| Compound | System | Theory | Remark | Result |
|---|---|---|---|---|
| AlN(0001) with 3/4 ML of F (1 ML = one per top-layer Al atom) | surface Al atom (bonded to 3 N and F; 1.8 Å below the adsorbate-free surface's top heavy atom; Al-N 1.86 to 1.93 Å, Al-F 1.90 Å) beside intact adsorbed AlCl3, areal coverage of 1.00 per square nanometer | HSE06 ΔSCF on r2SCAN+rVV10 geometries | its lab check passed, but had no case like this; the slab has an unscreened polarization field; partly dissociated, with a bond stretched by over 18%; the slab's own field lowers the top's lines by roughly 0.55 eV against the substrate's; at best metastable, as a reacted form is lower; a bond of the surface opens | core-level Al 2p3/2 binding-energy shift (relative to the substrate's own line) 0.87 eV |
| bare a-Al2O3 surface | surface Al atom (bonded to 3 O, and to Cl of the adsorbate; 0.1 Å below the adsorbate-free surface's top heavy atom) beside reacted SiH2Cl2 (split into ClH2Si (on O) and Cl (on Al)), areal coverage of 0.90 per square nanometer | r2SCAN ΔSCF on r2SCAN+rVV10 geometries | its lab check passed, but had no case like this; one small patch, and a learned potential made the glass; other products may be lower | core-level Al 2p3/2 binding-energy shift (relative to the substrate's own line) -0.09 eV; initial-state part of the Al 2p3/2 shift (relative to the substrate's own line) -0.29 eV; final-state (screening) part of the Al 2p3/2 shift (relative to the substrate's own line) 0.20 eV |
| HfO2(-111) (monoclinic, hydroxylated, 2.3 terminal OH nm⁻² + 2.3 bridging OH nm⁻²) | Al atom (in C3H7AlO; bonded to O, and to 3 O of the surface) of the adsorbed product of the step O-H* + O-AlMe(OiPr)* → (O)2Al(OiPr)* + CH4 (earlier: AlMe2(OiPr) monomer binds at O-H and loses Me as CH4), areal coverage of 0.76 per square nanometer | r2SCAN ΔSCF on r2SCAN+rVV10 geometries | not checked against measurements; the product may have lower forms | core-level Al 2p3/2 binding-energy shift (relative to Al bonded to O and 2 C in gaseous AlMe2(OiPr)) -0.76 eV; initial-state part of the Al 2p3/2 shift (relative to Al bonded to O and 2 C in gaseous AlMe2(OiPr)) 0.53 eV; final-state (screening) part of the Al 2p3/2 shift (relative to Al bonded to O and 2 C in gaseous AlMe2(OiPr)) -1.29 eV |